{"formula": "rhombohedral yttrium scandate (YScO₃)", "sg": "No. 161", "xc": "DFT-LDA", "remark": "doubtful: it includes the strain energy of another functional's geometry", "ΔEf [eV atom⁻¹]": -3.91}
{"formula": "orthorhombic HfO₈TiZr₂", "sg": "No. 71", "xc": "GGA-PBE", "ΔEf [eV atom⁻¹]": -3.32}